Computed values

## monoclinic Nb3Hf2C5 (space group C2/m, No. 12), Ta_Nb (site 1 of 2), 1 of 9 replaced
HSE results
near-Fermi-level density of states (DOS, window half-width ≈ 0.4 eV): 0.232 states/eV per atom

## monoclinic SnPb4Se2Te3 (space group C2/m, No. 12), (0 1 0) facet, 8.9 Å thick film
HSE results
remark: doubtful: it includes the strain energy of another functional's geometry
surface energy σ: 0.20 J m⁻²

## monoclinic InScTe3 (space group Cc, No. 9), Y_Sc, 1 of 6 replaced
PET-OMat-S (machine-learned potential) results
remark: doubtful: it includes the strain energy of another functional's geometry
ΔE_sub: -0.49 eV

## monoclinic lanthanum oxyorthosilicate (space group P21/c, No. 14), Y_La (8-fold site), 1 of 8 replaced
GGA-PBEsol results
ΔE_sub: 0.14 eV

## rhombohedral Sc2GeTe (space group R3m, No. 160)
GGA-PBEsol results
near-Fermi-level density of states (DOS, window half-width ≈ 0.2 eV): 0.298 states/eV per atom
avg. Fermi velocity vF: 4.124 10⁵ m/s
G_Hill: 35.09 GPa
Young's modulus E in the Hill approximation: 90.72 GPa
elastic constant C11: 111.1 GPa
elastic constant C12: 47.14 GPa

## tetragonal ordered HgS0.5Se0.5 (space group I-42d, No. 122)
PET-OMAD-S (machine-learned potential) results
elastic constant C44: 22.11 GPa
ν_VRH: 0.380
isotropic aggregate VP: 3.035 km s⁻¹
transverse acoustic velocity vT in polycrystalline form: 1.336 km s⁻¹
Debye characteristic temperature from elastic data: 149.6 K

## monoclinic ordered Sn0.0625Ge0.375Si0.5625 (space group Pm, No. 6), neutral H_i, 32-atom supercell, referenced to the pure elements
GGA-PBEsol results
ΔEf: 1.31 eV

## tetragonal Mn3CrV4 (space group P4/mmm, No. 123), W_Cr, 1 of 4 replaced
optB88-vdW results
remark: doubtful: the average over energy may be far from the value at the Fermi level itself, and can even change the other way
near-Fermi-level density of states (DOS, window half-width ≈ 0.4 eV): 0.613 states/eV per atom

## tetragonal Zn2AgY3 (space group P4/mmm, No. 123), (1 1 0) facet, 10.0 Å thick film
WC results
near-Fermi-level density of states (DOS, window half-width ≈ 0.2 eV): 1.035 states/eV per atom

## ilmenite magnesium titanate, Te_Mg, 1 of 8 replaced
DFT-LDA results
total magnetic moment per cell: 1.993 Bohr magnetons
largest local magnetic moment (spin contribution): 0.290 Bohr magnetons

## monoclinic RuMgCa2O6 (space group C2/m, No. 12), neutral V_Ru, calculated in a cell of 40 atoms
r²SCAN results
mean outward displacement of first-shell atoms from the defect site: 0.108 Å
largest displacement magnitude among host-lattice atoms: 0.455 Å

## orthorhombic In2ScN3 (space group Immm, No. 71), (0 1 0) facet, 4.6 Å thick film
HSE results
calculated energy band gap: 1.47 eV

## monoclinic Pd6Pt2Nb (space group C2/m, No. 12), (0 0 1) facet, 11.8 Å thick film
r²SCAN+SOC results
near-Fermi-level density of states (DOS, window half-width ≈ 0.2 eV): 0.897 states/eV per atom

## rhombohedral Ba3NaSbO6 (space group R-3c, No. 167), neutral Na_Sb, calculated in a cell of 44 atoms
optPBE-vdW results
total magnetic moment per cell: 4 Bohr magnetons
largest local magnetic moment (spin contribution): 0.460 Bohr magnetons

## hexagonal PtSn2Ti6 (space group P-62m, No. 189)
PET-OMat-S (machine-learned potential) results
elastic constant C44: 65.67 GPa
max. Γ phonon freq. (computed cell): 278.5 cm-1
ν_VRH: 0.323
isotropic aggregate VP: 5.003 km s⁻¹
transverse acoustic velocity vT in polycrystalline form: 2.558 km s⁻¹
Debye characteristic temperature from elastic data: 323.6 K

## Y2Pt3Pd3 (space group Pmmm)
r²SCAN+SOC results
near-Fermi-level density of states (DOS, window half-width ≈ 0.4 eV): 0.632 states/eV per atom

## monoclinic AgMgAuPt (space group P2/m, No. 10)
r²SCAN results
remark: doubtful
near-Fermi-level density of states (DOS, window half-width ≈ 0.4 eV): 0.343 states/eV per atom

## famatinite-type Cu3SbSe4
BLYP results
near-Fermi-level density of states (DOS, window half-width ≈ 0.4 eV): 0.381 states/eV per atom

## tetragonal SnAgAu2 (space group P4/mmm, No. 123), Pt_Ag, 1 of 8 replaced
TM results
remark: doubtful: it includes the strain energy of another functional's geometry
ΔE_sub: -0.13 eV

## D022 tantalum trialuminide (space group I4/mmm, No. 139), Pt_Al (site 2 of 2), 1 of 27 replaced
HSE results
near-Fermi-level density of states (DOS, window half-width ≈ 0.4 eV): 0.222 states/eV per atom

## La3Pt2NiZn3 (space group P-62m), neutral Pt vacancy, 27-atom cell, from the pure elements
GGA-PBEsol results
ΔEf: 2.13 eV

## orthorhombic NiFe5B6 (space group Amm2, No. 38), neutral V_Fe (site 2 of 3), 36-atom supercell, referenced to the pure elements
r²SCAN results
remark: doubtful: it includes the strain energy of another functional's geometry
ΔEf: 1.51 eV

## tetragonal ordered SnAs0.8P0.2 (space group I4/mmm, No. 139), (1 1 0) facet, 11.3 Å thick film
HSE results
remark: doubtful: it includes the strain energy of another functional's geometry
surface energy σ: 0.31 J m⁻²

## BiVO4 (space group Pnna), neutral O vacancy (3-fold site), 48-atom cell, from the pure elements
vdW-DF-cx results
remark: doubtful: it includes the strain energy of another functional's geometry
ΔEf: 3.70 eV

## orthorhombic La5Ge2Sb (space group Fmmm, No. 69), In_Ge (site 2 of 2), 1 of 8 replaced
HISS results
near-Fermi-level density of states (DOS, window half-width ≈ 0.4 eV): 0.863 states/eV per atom

## trigonal TiHf5C3N3 (space group P3m1, No. 156)
r²SCAN results
near-Fermi-level density of states (DOS, window half-width ≈ 0.4 eV): 0.241 states/eV per atom

## rhombohedral Cu3CaSiGe3O12 (space group R-3, No. 148)
r²SCAN results
G_Hill: 149.4 GPa
Young's modulus E in the Hill approximation: 372.2 GPa
largest local magnetic moment (spin contribution): 0.685 Bohr magnetons
ΔH_mix relative to CaCu3Ge4O12 (Im-3) and CaCu3Si4O12 (Im-3): 5.867 meV per atom
ν_VRH: 0.246
isotropic aggregate VP: 8.540 km s⁻¹

## rhombohedral GaRh2Sc4 (space group R-3m, No. 166), (0001) facet, 14.5 Å thick film
PET-MAD-S 1.6 (machine-learned potential) results
surface energy σ: 1.13 J m⁻²

## monoclinic ZrHf2C2N (space group Cm, No. 8)
r²SCAN results
theoretical density: 10.89 g/cm3
avg. NN distance rNN: 2.281 Å
length of lattice vector a: 16.99 Å
lattice constant b: 3.268 Å
lattice parameter c: 5.664 Å
lattice angle β of the conventional cell: 109.5 deg

## triclinic Ga5In2Sb7 (space group P1, No. 1), neutral V_Sb (site 3 of 7), calculated in a cell of 28 atoms
BEEF-vdW results
calculated HOMO-LUMO gap: 0.000 eV

## Rb2HOBr (space group P21/m), (010) surface, 6.6 Å film
HISS results
calculated energy band gap: 4.90 eV

## half-Heusler IrZrAs, neutral V_As, calculated in a cell of 48 atoms
r²SCAN results
mean outward displacement of first-shell atoms from the defect site: 0.097 Å
largest displacement magnitude among host-lattice atoms: 0.097 Å